Crystal  System  Theory  Remark  Result
As-for-Si substitution at the (101) twin interface in MnP-type NiSi  solute on the Si site 1.8 Å away from the interface plane, boundary area of 1.01 nm² per solute atom  r2SCAN  not checked against measurements  segregation energy from a substitutional site in bulk NiSi (negative if bound) -0.18 eV
amorphous Ga-Zn-O with Ga:Zn = 2:1  Ga atom (bonded to 4 O; 3.73 Å from the defect) at interstitial H (charge -1; as H on metal; nearest metals Ga at 1.5 Å, Ga at 2.6 Å, Ga at 2.8 Å, Ga at 3.1 Å and Zn at 3.1 Å)  LAK on r2SCAN geometries  such values missed their lab check; a learned potential made the glass; usually not the lowest form at this charge; includes a lasting rearrangement of the glass  quadrupole coupling C_Q of ⁷¹Ga 16.0 MHz
bare Ir(111) surface  band of the rock of CH2 bonded to C and Ir (mixed with the skeletal bend at C bonded to three C and Ru; twist of CH2 bonded to C and Ir; one mode per cell) at the reacting site after the step Ru(EtCp)2 → C14H17Ru* + H* (Ru(EtCp)2 dissociates at a C-H bond of an ethyl's CH3), A_cell = 1.0 nm²  r2SCAN+rVV10  not checked against measurements; the product may have lower forms  infrared intensity (per cell, field normal to the surface) 0.0 km/mol
AlSb(110) surface without adsorbates  reaction H2S(g) → SH* + H* (dissociative adsorption; SH goes to the Al atom and H to the Sb atom) at two bonded surface atoms (bare Al and bare Sb), lateral cell area of 1.61 nm²  rev-vdW-DF2//r2SCAN+rVV10  not checked against measurements  adsorption energy before reaction (negative if bound) -0.89 eV; reaction energy (from the separated reactants to the product) -0.74 eV
elementary step HI* + O* → OH* + I* on Mo₅Si₃(110) with Si termination  -  rev-vdW-DF2  -  I-H distance in the transition state (breaking bond) 1.77 Å; H-O distance in the transition state (forming bond) 1.73 Å; magnitude of the transition state's imaginary frequency (rigid slab) 292 cm-1; net Bader charge on the adsorbate in the transition state -1.24 e; zero-point correction to the forward barrier -0.03 eV
clean (110) surface of GaP  etch step *GaCl + HCl(g) → *GaCl-Cl + H (on 1 P), where Cl is shared with Ga (HCl splitting its H-Cl bond; once the site has reacted with 1 HCl), A = 1.25 nm² per surface cell  rev-vdW-DF2//r2SCAN+rVV10  not checked against measurements; a higher saddle may lie on the way; the saddle covers only a later part of the step  activation barrier (from the start of the path) 0.94 eV; transition-state energy (relative to the separated reactants) -0.49 eV
gas-phase ligand exchange Ru(MeCp)2 + Al(CH3)3 → Ru(MeCp)(CH3) + Al(MeCp)(CH3)2  -  ωB97X-D3(BJ)  -  Ru-C distance (new bond in the first product) 2.05 Å; Ru-C Mayer bond order (new bond in the first product) 0.94; Hirshfeld charge on the Ru in the first product 0.36 e; Al-C distance (new bond in the second product) 2.25 Å; Al-C Mayer bond order (new bond in the second product) 1.84; Hirshfeld charge on the Al in the second product 0.49 e
*CHCCHCHCC + *O → *CCCHCHCC + *OH on Rh(100)  -  harmonic transition-state theory on optB88-vdW//rev-vdW-DF2  the same calculation in rev-vdW-DF2 missed its lab check on barriers  log10 of the forward rate constant in s⁻¹ (200 °C, per site at unit coverages) -0.6; log10 of the forward rate constant in s⁻¹ (300 °C, per site at unit coverages) 1.7; log10 of the forward rate constant in s⁻¹ (400 °C, per site at unit coverages) 3.4; log10 of the backward rate constant in s⁻¹ (300 °C, per site at unit coverages) 2.8
decomposition of CH₃OH* to CH₃O* + H* over Mo(321) in the presence of coadsorbed cyclopentadienyl (Cp) at 2.4 nm⁻²  lateral cell area: 1.67 nm²  rev-vdW-DF2  the layer has a lower arrangement that the search missed  O-H distance in the transition state (breaking bond) 1.29 Å; magnitude of the transition state's imaginary frequency (rigid slab) 1349 cm-1; net Bader charge on the adsorbate in the transition state -0.45 e; zero-point correction to the forward barrier -0.19 eV
gaseous SiH(CH3)2(NH2)  -  ωB97X-D3(BJ)  -  dipole moment 0.55 D
Mn₁ on bare wurtzite ZnO(101̄0)  adsorption only, no surface reaction  PBEsol  the same calculation in r2SCAN+rVV10 missed its lab check; the intact adatom is only metastable  binding energy against the free atom (positive if bound) 2.58 eV
transition state for gas-phase oxidative addition of CH₃CH₂I to Ir(CH₂CHCH₂)(CO)₂ to give Ir(CH₂CHCH₂)(C₂H₅)I(CO)₂  on the singlet surface  ωB97X-D3(BJ)  -  magnitude of the imaginary frequency 495 cm-1; total Hirshfeld charge on the first reactant's atoms -0.04 e
the aqueous cleavage of the Si-Br bond of Si(SiH3)3-Br (a cluster model of silicon after a halogen's etch) by HF2⁻  4 further explicit waters, etchant at 1 mol/L, associative path  ωB97M-V/SMD//B3LYP-D4  this method missed its lab check  Gibbs energy of the reactant complex relative to the separated reactants (25 °C) 16.3 kJ/mol; Gibbs energy of the intermediate relative to the separated reactants (adduct, 25 °C) -19.3 kJ/mol; Gibbs energy of the product complex relative to the separated reactants (25 °C) -36.9 kJ/mol
Y,Ta-codoped polar orthorhombic HfO₂ (Pca2₁) with 6.25% Y and 6.25% Ta on the cation sites  (001)-oriented film at +2% epitaxial strain, biaxial, one Hf₂₈Y₂Ta₂O₆₄ special quasirandom structure, uniform switching in which polar layers become spacers and vice versa  r2SCAN+rVV10  this method missed its lab check; the path passes a structure below both polar states; real films switch at far lower fields  intrinsic coercive field from the path's steepest slope (forward) 21.1 MV/cm; intrinsic coercive field from the path's steepest slope (backward) 24.3 MV/cm
O vacancy with 2 H atoms added near the interface between amorphous Al₂O₃ and monolayer WSe₂  z = 1.7 Å into amorphous Al₂O₃, with z = 0 at interface 1  r2SCAN+rVV10  one site in one model; not checked against measurements  binding energy (positive if bound) relative to 2 separate atoms of interstitial H 4.8 Å into the amorphous Al2O3 (Fermi level at mid-gap of monolayer WSe2) 1.00 eV; binding energy (positive if bound) relative to 2 separate atoms of interstitial H 4.8 Å into the amorphous Al2O3 (Fermi level at the CBM of monolayer WSe2) 1.94 eV
bare Si(001)-2×1  band of the Ge-H stretch of GeH2 bonded to Ge (one mode per cell) at the reacting site after the step Ge2H6(g) → Ge2H5* + H* (at the two atoms of one dimer (bare Ge and bare Ge)), A_cell = 2.4 nm²  r2SCAN+rVV10  the product may have lower forms  mean length of the stretching bonds 1.534 Å; Cartesian force constant between the bond's two atoms (along the bond) 15.5 eV/Å²